Simulation summary

According to PBEsol + Landauer transport, Ti segregated at the fcc Cu Σ5 (310)[001] symmetric tilt GB (substituting for Cu, 1.24 solute atoms per nm²) (remark: the same calculation in r2SCAN missed its lab check on pure metals' clean boundaries; may not be converged; its magnetic state is unsure) has a specific resistance of one spin channel alone (spin up) of 0.611 fΩ m² and a specific resistance of one spin channel alone (spin down) of 0.611 fΩ m².
At the LDA + Landauer transport level, the Σ3 (552)‖(112)[11̄0] asymmetric tilt grain boundary in CsCl-type RuAl (remark: the same calculation in r2SCAN missed its lab check on pure metals' clean boundaries; its magnetic state is unsure) shows a specific resistance of one spin channel alone (spin up) of 3.01 fΩ m² and a specific resistance of one spin channel alone (spin down) of 3.01 fΩ m².
According to LDA + Landauer transport, Co substituting for Si at the Σ3 (112)[1-10] symmetric tilt grain boundary in fluorite CoSi2 (0.96 solute atoms per nm²) (remark: the same calculation in r2SCAN missed its lab check on pure metals' clean boundaries; what a magnetic solute adds depends strongly on the functional; the functionals differ on the solute's moment; may not be converged) has a specific resistance of one spin channel alone (spin up) of 3.24 fΩ m² and a specific resistance of one spin channel alone (spin down) of 3.18 fΩ m².
According to PBEsol + Landauer transport, the Σ3 (111) symmetric tilt grain boundary about the [11̄0] axis in CsCl-type NiAl, with Mn substituting for Al (1.76 solute atoms per nm²) (remark: the same calculation in r2SCAN missed its lab check on pure metals' clean boundaries; what a magnetic solute adds depends strongly on the functional; may not be converged) has a specific resistance of one spin channel alone (spin up) of 1.42 fΩ m² and a specific resistance of one spin channel alone (spin down) of 1.90 fΩ m².